When Sb substituting for Bi in Pd9CuBi2 (space group P4/mmm) (1 in 4) is calculated with vdW-DF3-opt2, the density of states within about 0.4 eV of the Fermi level is 0.685 states/eV per atom.
When a (100) surface slab of In2Pd7Ba3 (about 14 Å thick, orientation given in the ordered crystal's axes, with gallium in place of the outermost indium) is calculated with DFT-PBEsol (remark: doubtful: a label or description may not fit the structure that was computed), the work function is 3.4 eV.
When substitutional selenium on the oxygen site (next to 4 Ta) in trigonal Ta6Mg3O11 (space group P-3m1, trigonal) (sublattice concentration 1/22) is calculated with r²SCAN+rVV10, the substitution energy is 6.6 eV.
When orthorhombic VNbTi2O8 (010) (space group Imm2, orthorhombic) (9.8 Å thin film) is calculated with CHGNet 0.3.0 (machine-learned potential), the surface energy is 0.4 J/m².
We ran DFT-r2SCAN on tetragonal Ga5P4Sb (100) (space group I-4, tetragonal) (13.2 Å thin film) and found that its surface energy is 1.1 J/m².
We ran PET-OMat-S (machine-learned potential) on a neutral N vacancy (site 5 of 7) in Ga4Al3N7 (space group Cm) (28-atom cell, from the pure elements) and found that its formation energy is 3.1 eV.
We ran r²SCAN+SOC on Al substituting for Zn in BaZnSn (space group P63/mmc) (1 in 8) and found that its substitution energy is 0.2 eV.
When tetragonal AuAgCs2Cl2Br4 (100) (space group I4/mmm, tetragonal) (7.5 Å thin film) is calculated with DFT-PBEsol, the surface energy is 0.1 J/m².
When a neutral rhodium-on-scandium antisite defect (14-fold site) in trigonal RhSc6Te2 (space group P31m, trigonal) (27-atom supercell, referenced to the pure elements) is calculated with SevenNet-0 (machine-learned potential), the formation energy is -0.5 eV.
We ran BEEF-vdW on substitutional germanium on the copper site in chalcopyrite AlCuS2 (sublattice concentration 1/10) and found that its net spin moment of the cell is 0.996 μB and its largest spin moment on one atom is 0.237 μB.
We ran MACE-MPA-0 (machine-learned potential) on the (110) surface of NbNiSn (space group F-43m) (12.6 Å film) and found that its surface energy is 1.7 J/m².
We ran DFT-r2SCAN on a 2D sheet of NiMn2O8 and found that its ionization energy is 8.2 eV.
We ran DFT-HSE06 on triclinic Mn2Li4Br7Cl (space group P1, triclinic) (short dopant–dopant distance) and found that its computed widest gap near the Fermi level is 4.465 eV, its computed gap between filled and empty levels is 4.465 eV, its net spin moment of the cell is 20 μB, its largest spin moment on one atom is 4.658 μB and its interaction energy of the pair (negative for attraction) is -0.005 eV.
We ran DFT-r2SCAN on monoclinic W2MoNb2Ta (space group C2/m, monoclinic) and found that its density is 13.72 g/cm³, its mean distance to the nearest neighbour is 2.771 Å, its lattice constant a is 5.585 Å, its lattice constant b is 9.072 Å, its lattice constant c is 8.390 Å and its β of the conventional cell is 109.0 °.
When a neutral lithium-on-silicon antisite defect in tetragonal BaLi2SiTe4 (space group I-42m, tetragonal) (supercell size: 32 atoms) is calculated with DFT-r2SCAN, the mean outward shift of the defect site's first shell of neighbours is 0.186 Å and the largest shift of a host atom is 0.186 Å.
We ran DFT-r2SCAN on a neutral rhodium-on-lanthanum antisite defect in trigonal In3AgRh2La3 (space group P31m, trigonal) (supercell size: 27 atoms) (remark: doubtful: the average over energy may be far from the value at the Fermi level itself, and can even change the other way) and found that its density of states within about 0.4 eV of the Fermi level is 0.586 states/eV per atom.
We ran BEEF-vdW on hexagonal AlGa2Y6 (10-10) (space group P-62m, hexagonal) (6.7 Å thin film) and found that its work function is 3.1 eV.
We ran r²SCAN+rVV10 on Pt2PdIn4 (space group R-3m) and found that its volume is 21 Å³ per atom.
When FrOsF6 (space group R-3) is calculated with AM05, the largest spin moment on one atom is 2.160 μB.
We ran DFT-r2SCAN on Na3Ba3AsSb2 (space group P-62m) and found that its electron effective mass is 0.27 electron masses.
We ran DFT-HSE06 on a neutral rubidium vacancy in orthorhombic Rb2GeAs2 (space group Ibam, orthorhombic) (30-atom supercell, referenced to the pure elements) (remark: doubtful: it includes the strain energy of another functional's geometry) and found that its formation energy is 2.1 eV.
We ran DFT-r2SCAN on the (110) surface of AuCu2Zn (space group Pmmm) (4.4 Å film) and found that its surface energy is 1.1 J/m².
We ran DFT-r2SCAN on V5Al3 (space group C2/m) and found that its lattice constant a is 5.200 Å, its lattice constant b is 5.200 Å and its lattice constant c is 8.629 Å.
When orthorhombic Ga2Ca3Ge2 (010) (space group Immm, orthorhombic) (11.1 Å thin film) is calculated with r²SCAN+SOC, the work function is 3.6 eV.
When a (10-10) surface slab of NiCo5Fe6 (thickness ≈ 10 Å, indexed as {211} in the underlying cubic cell, Ru substituted for the outermost Fe) is calculated with HSE12s, the largest spin moment on one atom is 3.533 μB.
When a neutral palladium vacancy (site 2 of 2) in tetragonal Pd3Ti (space group I4/mmm, tetragonal) (supercell size: 32 atoms, chemical potential limit: Pd-rich) is calculated with rev-vdW-DF2 (remark: doubtful: it includes the strain energy of another functional's geometry), the formation energy is 2.1 eV.
When Cu substituting for Zn in BeZnS2 (space group I-42d) (1 in 8) is calculated with DD-r²SCANH (remark: doubtful), the net spin moment of the cell is 0.999 μB.
When cubic InZnPd2 (110) (space group Fm-3m, cubic) (4.4 Å thin film) is calculated with DFT-HSE06, the work function is 4.4 eV.
We ran DFT-HSE06 on substitutional selenium on the zinc site in ilmenite-type ZnSiO3 (sublattice concentration 1/8) and found that its computed widest gap near the Fermi level is 3.622 eV and its computed gap between filled and empty levels is 3.622 eV.
When tetragonal SnAg2 (100) (space group I4/mmm, tetragonal) (5.5 Å thin film) is calculated with HISS+SOC, the computed band gap is 0.0 eV.
When the (100) surface of BaCuSF (space group P4/nmm) (8.1 Å film) is calculated with DFT-r2SCAN, the surface energy is 0.5 J/m².
We ran WC on monoclinic Mg3SeTe2 (space group Cm, monoclinic) and found that its computed band gap is 2.1 eV.